DFT-r2SCAN predicts that Sm$_{2}$BiO$_{2}$ (I4/mmm, No. 139) has an energy of formation of -2.9 eV per atom.
r2SCAN0 gives BaSm2Ti4O12 (Pm) an energy of formation of -3.6 eV per atom.
r2SCAN0 gives eta-carbide-type Ti$_{4}$Ni$_{2}$O an energy of formation of -1.1 eV per atom.
r2SCAN+rVV10 predicts that Cs$_{2}$NbAt$_{2}$Br$_{4}$ (I4/mmm, No. 139) has an energy of formation of -1.4 eV per atom.